Computed values

Crystal & Space group & Method & Result \\
\hline
KZr2S3 & P-3m1 & DFT (r2SCAN) & net spin moment 0.00 μ_B/atom \\
Cd2SbBr2 & P21 & r2SCAN+D4 & formation energy -0.66 eV atom⁻¹ \\